r2SCAN predicts that MgCr4Se8 (space group F-43m) has a V/N of 22.0 Å³ per atom.
r²SCAN+rVV10 gives Na3Sr2NpS6 (space group C2/m) an electron effective mass along a of 2.4 m₀.
r2SCAN gives Ca2Pd4Ga3Si (space group P-4m2) an interband part of Im ε(ω) at a photon energy of 0.5 eV of 95, an interband part of Im ε(ω) at a photon energy of 0.75 eV of 55, an interband part of Im ε(ω) at a photon energy of 1 eV of 37, an interband part of Im ε(ω) at a photon energy of 1.25 eV of 32, an interband part of Im ε(ω) at a photon energy of 1.5 eV of 23 and an interband part of Im ε(ω) at a photon energy of 2 eV of 13.
r2SCAN predicts that Mg2Co3 (space group C2/m) has a Co 3d orbital occupancy per atom of 7.9 and a centre of gravity of the occupied Co 3d states with respect to the Fermi energy of -2.61 eV.
HSE06 predicts that Na2CeMgSe4 (space group P2/m) has a calculated direct gap E_g^dir of 1.89 eV, a calculated band gap in the presence of spin-orbit coupling of 1.71 eV and a calculated direct gap E_g,dir with spin-orbit coupling included of 1.77 eV.
r²SCAN+rVV10 gives LaRhBi3 (space group Pbcm) a plasma frequency of 3.48 eV, a root-mean-square Fermi velocity of 4.99 ×10⁵ m/s, a product of resistivity and mean free path of 23.7 ×10⁻¹⁶ Ω m², a smallest principal plasma frequency of 1.49 eV, a largest principal plasma frequency of 4.40 eV and a ρλ along the most favorable axis of 16.6 ×10⁻¹⁶ Ω m².
r2SCAN gives MgMn4S8 (space group R-3m) a V/N of 19.2 Å³ per atom.
r2SCAN predicts that Ba6SrIr (space group C2/c) has a DOS at E_F with SOC of 0.79 per eV per atom.